Computed values

optB88-vdW//rev-vdW-DF2 run on AlCl3* → AlCl2* + Cl* on Al/Ni-terminated NiAl(110) with 3.0 Me-amd per nm², 1.64 nm² cell, Me-amd: N,N'-dimethylacetamidinate (remark: the same calculation in rev-vdW-DF2 missed its lab check on clean surfaces' barriers; the clean surface's cell may differ in width) finished: difference in gas-referenced transition-state energy between the covered and clean surfaces (covered − clean) = 0.61 eV
r2SCAN+rVV10//rev-vdW-DF2 run on CH3CH2OH* → CH3CHOH* + H* on Mo(110) precovered with 8.9 Cl/nm², in-plane cell area 1.12 nm² (remark: the same calculation in rev-vdW-DF2 missed its lab check on clean surfaces' barriers; the layer rearranges into a higher form than its reference, and a lower one may exist; only an estimate, as no saddle converged; it binds differently on the clean surface) finished: difference in gas-referenced transition-state energy between the covered and clean surfaces (covered − clean) = 1.57 eV
optB88-vdW//rev-vdW-DF2 run on the reaction Rh(CH2CHCHCH2)(Cp)* + O* → Rh(CH2CHCCH2)(Cp)* + OH* on Rh(111) precovered with 10.2 O per nm², 1.57 nm² cell (remark: the same calculation in rev-vdW-DF2 missed its lab check on clean surfaces' barriers; the barrier may be too high, as the path starts above the reactants' lowest state; the clean surface was searched harder than the layer; the clean surface's cell may differ in width; it binds differently on the clean surface) finished: difference in gas-referenced transition-state energy between the covered and clean surfaces (covered − clean) = 2.36 eV
optB88-vdW//rev-vdW-DF2 run on reaction Cu(hfac)(vtms)* → Cu(vtms)* + hfac* on Al-terminated θ-CuAl2(001) precovered with 1.6 CH3CH(CH2)CH3 per nm², 1.83 nm² cell, hfac: hexafluoroacetylacetonate, vtms: vinyltrimethylsilane, SiC5H12 (remark: the same calculation in rev-vdW-DF2 missed its lab check on clean surfaces' barriers; the layer has a lower arrangement that the search missed; the clean surface's value is doubtful) finished: difference in gas-referenced transition-state energy between the covered and clean surfaces (covered − clean) = -0.30 eV
optB88-vdW//rev-vdW-DF2 run on the reaction Ru(acac)2(CO)2* → Ru(CH3C(O)CHC(CH2)O)(acac)(CO)2* + H* on Ru(0001) precovered with 15.7 Zn per nm², 1.59 nm² cell, acac: acetylacetonate (remark: the same calculation in rev-vdW-DF2 missed its lab check on clean surfaces' barriers; it binds differently on the clean surface) finished: difference in gas-referenced transition-state energy between the covered and clean surfaces (covered − clean) = 3.60 eV
optB88-vdW//rev-vdW-DF2 run on reaction Ir(MeCp)(cod)* → Ir(cyclo[CCH2CH2CHCHCH2CH2CH])(MeCp)* + H* on Ir(111) precovered with 7.4 O per nm², 1.61 nm² cell, cod: 1,5-cyclooctadiene (remark: the same calculation in rev-vdW-DF2 missed its lab check on clean surfaces' barriers; it binds differently on the clean surface; the clean surface's value is doubtful) finished: difference in gas-referenced transition-state energy between the covered and clean surfaces (covered − clean) = 0.73 eV
optB88-vdW//rev-vdW-DF2 run on SiH3N(CH3)2* → SiH2N(CH3)2* + H* on Cl-precovered, Si-terminated tetragonal WSi2(112) (8.0 Cl/nm²), in-plane cell area 1.24 nm² (remark: the same calculation in rev-vdW-DF2 missed its lab check on clean surfaces' barriers; the layer has a lower arrangement that the search missed; the surface itself rearranges; may include a further rebuilding of the surface; it binds differently on the clean surface) finished: difference in gas-referenced transition-state energy between the covered and clean surfaces (covered − clean) = 1.99 eV
optB88-vdW//rev-vdW-DF2 run on SiH2I2* → SiH2I* + I* elementary reaction on Si-terminated IrSi ((011) facet, axes b < a < c) with an Cl precoverage of 8.9 per nm², in-plane cell area 1.57 nm² (remark: the same calculation in rev-vdW-DF2 missed its lab check on clean surfaces' barriers; DFT didn't follow the whole path; it binds differently on the clean surface; the clean surface's value is doubtful) finished: difference in gas-referenced transition-state energy between the covered and clean surfaces (covered − clean) = 0.97 eV
optB88-vdW//rev-vdW-DF2 run on SiH3Cl* → SiH3* + Cl* on I-precovered, Si-terminated TaSi2(10-12) (6.5 I/nm²), in-plane cell area 1.53 nm² (remark: the same calculation in rev-vdW-DF2 missed its lab check on clean surfaces' barriers; the barrier may be far too high, as the path may not begin at the reactant's lowest pose; the surface itself rearranges; the search may have missed a lower arrangement of the layer; it binds differently on the clean surface) finished: difference in gas-referenced transition-state energy between the covered and clean surfaces (covered − clean) = 2.07 eV
RPBE//rev-vdW-DF2 run on the reaction Ni(CH2CHCH2)(Cp)* → Ni(CH2CCH2)(Cp)* + H* on Ni-terminated δ-Ni2Si(100) (axes b < a < c) precovered with 2.9 N(CH3)2 per nm², 1.05 nm² cell (remark: the layer rearranges into a higher form than its reference, and a lower one may exist; it binds differently on the clean surface) finished: difference in gas-referenced transition-state energy between the covered and clean surfaces (covered − clean) = 2.38 eV
optB88-vdW//rev-vdW-DF2 run on reaction MoO2Br2* + Si* → MoO2Br* + SiBr* on Si-terminated tetragonal MoSi2(112) precovered with 16.9 Si per nm², in-plane cell area 1.24 nm² (remark: the same calculation in rev-vdW-DF2 missed its lab check on clean surfaces' barriers; the layer has a lower arrangement that the search missed; the surface itself rearranges; the clean surface was searched harder than the layer) finished: difference in gas-referenced transition-state energy between the covered and clean surfaces (covered − clean) = -0.02 eV
r2SCAN+rVV10//rev-vdW-DF2 run on Ti(CH3)Cl3* → Ti(CH3)Cl2* + Cl* step on Al-terminated Al3Ti(110) at a CH3CH(CH2)CH3 precoverage of 3.6 nm⁻², in-plane cell area 1.4 nm² (remark: the same calculation in rev-vdW-DF2 missed its lab check on clean surfaces' barriers; the barrier may be too high, as the path starts above the reactants' lowest state; the clean surface was searched harder than the layer; DFT didn't follow the whole path; it binds differently on the clean surface) finished: difference in gas-referenced transition-state energy between the covered and clean surfaces (covered − clean) = 2.17 eV
rev-vdW-DF2 run on Ta(CH3)3Cl2* → Ta(CH3)3Cl* + Cl* step on Al-terminated Al3Ta(110) at a CH3CH(CH2)CH3 precoverage of 3.6 nm⁻², in-plane cell area 1.4 nm² (remark: this method missed its lab check on clean surfaces' barriers; the barrier may be too high, as the path starts above the reactants' lowest state; the saddle has no imaginary mode on a rigid slab; the layer rearranges into a higher form than its reference, and a lower one may exist; it binds differently on the clean surface) finished: difference in gas-referenced transition-state energy between the covered and clean surfaces (covered − clean) = 0.88 eV
optB88-vdW//rev-vdW-DF2 run on surface reaction Al(CH3CH(CH2)CH3)3* -> Al(CH3CH(CH2)CH3)2* + CH3CH(CH2)CH3* on RuAl(100) with Al termination, precovered with 13.6 O per nm², in-plane cell area 1.61 nm² (remark: the same calculation in rev-vdW-DF2 missed its lab check on clean surfaces' barriers; the layer has a lower arrangement that the search missed; the saddle has no imaginary mode on a rigid slab; the surface itself rearranges; the layer rearranges into a lower form than its reference; the search may have missed a lower arrangement of the layer; may include a further rebuilding of the surface; the clean surface was searched harder than the layer; it binds differently on the clean surface) finished: difference in gas-referenced transition-state energy between the covered and clean surfaces (covered − clean) = -1.61 eV
rev-vdW-DF2 run on SiH4* → SiH3* + H* on a RuSi(110) slab (CsCl type, Ru/Si-terminated) with a preadsorbed Si coverage of 14.4 nm⁻², in-plane cell area 0.97 nm² (remark: this method missed its lab check on clean surfaces' barriers; the surface itself rearranges; it binds differently on the clean surface) finished: difference in gas-referenced transition-state energy between the covered and clean surfaces (covered − clean) = 1.87 eV
rev-vdW-DF2 run on reaction Si2H6* + F* → SiH3SiH2* + HF* on Si-terminated MnP-type RhSi(011) (axes b < a < c) precovered with 10.1 F per nm², in-plane cell area 1.58 nm² (remark: this method missed its lab check on clean surfaces' barriers; the layer has a lower arrangement that the search missed; the barrier may be too high, as the path starts above the reactants' lowest state; the surface itself rearranges; the layer rearranges into a lower form than its reference; may include a further rebuilding of the surface; a lower path, on which other bonds change too, may exist; the clean surface was searched harder than the layer; the clean surface's value is doubtful) finished: difference in gas-referenced transition-state energy between the covered and clean surfaces (covered − clean) = 2.17 eV
RPBE//rev-vdW-DF2 run on SiH2Cl2* → SiHCl2* + H* elementary reaction on Si-terminated PtSi ((011) facet, axes b < a < c) with an Pt precoverage of 17.7 per nm², in-plane cell area 1.58 nm² (remark: it binds differently on the clean surface) finished: difference in gas-referenced transition-state energy between the covered and clean surfaces (covered − clean) = -0.23 eV
optB88-vdW//rev-vdW-DF2 run on reaction AlI3* → AlI2* + I* on Al-terminated γ-TiAl(110) precovered with 3.7 CH3CH(CH3)O per nm², in-plane cell area 1.37 nm² (remark: the same calculation in rev-vdW-DF2 missed its lab check on clean surfaces' barriers; the saddle has no imaginary mode on a rigid slab; the layer rearranges into a higher form than its reference, and a lower one may exist; the search may have missed a lower arrangement of the layer; the barrier may be too low, as DFT didn't follow the whole path; an earlier saddle may be higher; the clean surface's value is doubtful) finished: difference in gas-referenced transition-state energy between the covered and clean surfaces (covered − clean) = 1.64 eV
optB88-vdW//rev-vdW-DF2 run on SiH4* → SiH3* + H* on Ni/Si-terminated NiSi(111) with 1.9 Me-amd per nm², 1.54 nm² cell, Me-amd: N,N'-dimethylacetamidinate (remark: the same calculation in rev-vdW-DF2 missed its lab check on clean surfaces' barriers; the search may have missed a lower arrangement of the layer; the clean surface's cell may differ in width; the clean surface's value is doubtful; it binds differently on the clean surface) finished: difference in gas-referenced transition-state energy between the covered and clean surfaces (covered − clean) = 0.23 eV
r2SCAN+rVV10//rev-vdW-DF2 run on surface step IrCl(CO)3* + H* → Ir(CO)3* + HCl* on the Al/Ir-terminated IrAl(110) surface at a preadsorbed H coverage of 7.8 nm⁻², in-plane cell area 1.02 nm² (remark: the same calculation in rev-vdW-DF2 missed its lab check on clean surfaces' barriers; the layer rearranges into a higher form than its reference, and a lower one may exist; the clean surface's value is doubtful) finished: difference in gas-referenced transition-state energy between the covered and clean surfaces (covered − clean) = 0.24 eV
rev-vdW-DF2 run on the reaction Al(CH3CH(CH2)CH3)3* → Al(CH3CH(CH2)CH3)2* + CH3CH(CH2)CH3* on Al/Sc-terminated Al3Sc(111) precovered with 5.4 I per nm², 2.03 nm² cell (remark: this method missed its lab check on clean surfaces' barriers; the saddle has no imaginary mode on a rigid slab; it binds differently on the clean surface) finished: difference in gas-referenced transition-state energy between the covered and clean surfaces (covered − clean) = 1.42 eV
rev-vdW-DF2 run on SiH2Cl2* → SiH2Cl* + Cl* on F-precovered, Si-terminated Mo3Si(110) (14.8 F/nm²), in-plane cell area 1.35 nm² (remark: this method missed its lab check on clean surfaces' barriers; the layer has a lower arrangement that the search missed; the surface itself rearranges; counts from the reactant's rearranged layer; the top may be too high, as its layer is in a higher form than the reactant's; may include a further rebuilding of the surface; it binds differently on the clean surface) finished: difference in gas-referenced transition-state energy between the covered and clean surfaces (covered − clean) = 3.27 eV
RPBE//rev-vdW-DF2 run on the reaction SiH2Cl2* → SiH2Cl* + Cl* on Co/Si-terminated CoSi(100) precovered with 3.4 CO per nm², 1.17 nm² cell (remark: the barrier may be too high, as the path starts above the reactants' lowest state; the clean surface's value is doubtful) finished: difference in gas-referenced transition-state energy between the covered and clean surfaces (covered − clean) = 0.39 eV
RPBE//rev-vdW-DF2 run on reaction Ti(N(CH3)2)2Cl2* → Ti(CH3NCH2)(N(CH3)2)Cl2* + H* on Si-terminated C54-TiSi2(111) precovered with 8.8 Si per nm², in-plane cell area 1.36 nm² (remark: it binds differently on the clean surface) finished: difference in gas-referenced transition-state energy between the covered and clean surfaces (covered − clean) = 0.04 eV
r2SCAN+rVV10//rev-vdW-DF2 run on the reaction Al(CH3)3* → Al(CH3)2* + CH3* on Al/Rh-terminated RhAl(110) precovered with 3.0 CH2CHCH2 per nm², 1.01 nm² cell (remark: the same calculation in rev-vdW-DF2 missed its lab check on clean surfaces' barriers; the barrier may be too high, as the path starts above the reactants' lowest state; the saddle has no imaginary mode on a rigid slab; the layer rearranges into a higher form than its reference, and a lower one may exist; the clean surface's value is doubtful) finished: difference in gas-referenced transition-state energy between the covered and clean surfaces (covered − clean) = 1.16 eV
RPBE//rev-vdW-DF2 run on dissociation of adsorbed Nb(CH3)3Cl2 into adsorbed Nb(CH3)2Cl2 and CH3 on Si-terminated NbSi2(10-12) with 5.2 preadsorbed I atoms per nm², in-plane cell area 1.53 nm² (remark: the layer rearranges into a higher form than its reference, and a lower one may exist; it binds differently on the clean surface) finished: difference in gas-referenced transition-state energy between the covered and clean surfaces (covered − clean) = 3.76 eV